Computed values

formula & symmetry & system & functional & remark & result \\
\hline
monoclinic hafnium dioxide & - & Sc-for-Hf substitution adjacent to a Si-for-Hf substitution, charge -2, spin 1/2, about C1 symmetry, nucleus: O with 3 Hf at 2.06 to 2.15 Å, 2.78 Å from the atom with the most spin & DD-PBE0 on HSE06 geometries & - & Fermi contact hyperfine coupling a$_{iso}$ of ¹⁷O -28.4 MHz; anisotropic part b of the ¹⁷O hyperfine interaction (A∥ = a$_{iso}$ + 2b) -2.78 MHz; ¹⁷O quadrupolar coupling constant C$_{Q}$ -0.78 MHz; ∫(ρ↑ − ρ↓) dV over the atom's Voronoi cell 0.035 electrons \\
alpha-aluminium oxide & R$\bar{3}$c & Ag interstitial defect, charge 0, spin 1/2, about C3 symmetry, nucleus: O with 4 Al at 1.80 to 2.00 Å, 4.42 Å from the atom with the most spin, mean of 3 alike & PBEsol on HSE06 geometries & this charge is never the stable one & Fermi contact hyperfine coupling a$_{iso}$ of ¹⁷O -14.3 MHz; anisotropic part b of the ¹⁷O hyperfine interaction (A∥ = a$_{iso}$ + 2b) -0.70 MHz; ¹⁷O quadrupolar coupling constant C$_{Q}$ -2.18 MHz; ∫(ρ↑ − ρ↓) dV over the atom's Voronoi cell 0.006 electrons \\
monoclinic zirconium oxide & - & Ga-for-Zr substitution adjacent to a Ti-for-Zr substitution, charge 0, spin 1/2, about C1 symmetry, nucleus: O with 1 Ti at 1.96 Å and 1 Zr at 2.15 Å, with the most spin & r2SCAN on HSE06 geometries & a lower, rearranged state exists; in a test radical the isotropic part was over 25% off the all-electron value & Fermi contact hyperfine coupling a$_{iso}$ of ¹⁷O -94.0 MHz; anisotropic part b of the ¹⁷O hyperfine interaction (A∥ = a$_{iso}$ + 2b) -116 MHz \\